1. orpiment (As₂S₃), uniaxial strain ε = -3.6% along [001]: rev-vdW-DF2 computed E_gap 1.40 eV [expt.: unstrained As2S3 (monoclinic, P21/c): band gap = 2.6 eV]